Task: estimate the r²SCAN+rVV10 result for CsSb₂S₄ (P1̄).
Answer: largest principal value of the r2SCAN BTE lattice thermal conductivity tensor at 300 K 1.38 W/(m K)